compound  space group  theory  mixing energy relative to InGa$_{3}$PAs$_{3}$ and InAl$_{3}$PAs$_{3}$ in the Pm structure [meV/atom]
Ga$_{2}$AlInPAs$_{3}$  Pm  PBE+D3(BJ)  -3.365